Compound; Space group; Case; Method; Remark; Result
Rh3In; I4/mmm; on the lattice of Pd3In; r2SCAN; -; theoretical E_g 0.00 eV
K4SnPbSe2Te2; Pm; -; rev-vdW-DF2; doubtful: it includes the strain energy of another functional's geometry; energy of mixing ΔE_mix (reference states: K2PbSeTe and K2SnSeTe, both in space group P21/m) -0.169 meV per atom